Computed values

Ba2CoSi2O7 in P-421m | DFT-r2SCAN | formation enthalpy -2.90 eV/atom
KPaB2O6 in R-3 | r2SCAN+rVV10 | K_0 50 GPa
TiZrO4 in P2/c | DFT-PBE | net spin moment 0.00 μB/atom
TlSr2Rb in Fm-3m | DFT-HSE06 | calculated lowest direct bandgap 0.14 eV
MnLuB2 in Pnma | DFT-r2SCAN | mass per unit volume 9.06 g/cc | decomposition energy ΔE_d (compound minus competing phases) 51 meV atom⁻¹ | total DOS at the Fermi energy 0.28 per eV per atom
ScAgSe2 in R3m | DFT-r2SCAN | mass per unit volume 5.42 g/cc | decomposition energy ΔE_d (compound minus competing phases) 8 meV atom⁻¹ | E_coh per atom 4.26 eV/atom; vs lab value: ScAgSe2 (orthorhombic, AgErSe2 type, P212121): density = 5.33 g/cm³ (X-ray density)
Mg5Ir2Pt in P4/mmm | DFT-r2SCAN | volume per atom 15.9 Å³ per atom
TlNaS3 in Cmc21, spin-unpolarized | r2SCAN+rVV10 | mass per unit volume 4.56 g/cc | E_coh per atom 3.08 eV/atom
Li2GeN2 in P21/c | r2SCAN+rVV10 | net spin moment 0.00 μB/atom
NaGe3P3 in Pmc21 | DFT-r2SCAN | mass per unit volume 3.48 g/cc | decomposition energy ΔE_d (compound minus competing phases) -20 meV atom⁻¹ | E_coh per atom 3.49 eV/atom
Fe4B6O13 in P63mc | r2SCAN+U | mass per unit volume 4.12 g/cc | decomposition energy ΔE_d (compound minus competing phases) 169 meV atom⁻¹
MnLiPO4 in Pc, element: Li | r2SCAN+U | mean binding energy of lithium in the compound 4.19 eV/atom | average voltage for full Li extraction 4.19 V | volume expansion on Li insertion, relative to the empty host 15.2 % | E_hull of the fully Li-depleted phase (that phase excluded from the hull) 105 meV atom⁻¹ | energy above hull after full Li removal 105 meV atom⁻¹
Nb2Zr3Si4 in P41212 | DFT-r2SCAN | net spin moment 0.00 μB/atom
Sr3LaMnCrO8 in Amm2 | r2SCAN+U | maximum local moment m_max 2.51 μB | saturation magnetisation μ_0M_s 0.00 T | energy advantage of parallel spin alignment over the best alternative arrangement -89 meV per magnetic atom
MnMgCl4 in P21212 | r2SCAN+U | volume per atom 22.2 Å³ per atom
Sr2CrRuO6 in I4/m, double counting: following, kelvin: 600 | PBEsol+DMFT at 600 K, paramagnetic | DMFT band gap in the paramagnetic phase 1.1 eV | largest long-time local moment (z component, paramagnetic DMFT) 2.8 μB | largest equal-time local moment along one axis in DMFT 3.02 μB